DFT results

[r2SCAN+D4] Nb5Sb9Se20 (#1) (remark: the magnetic order is undecided): net magnetic moment μ = 0.06 μ_B/atom
[r2SCAN+rVV10] vanadium arsenide (#194): modulus of rigidity (G) = 82 GPa, modulus of elasticity = 197 GPa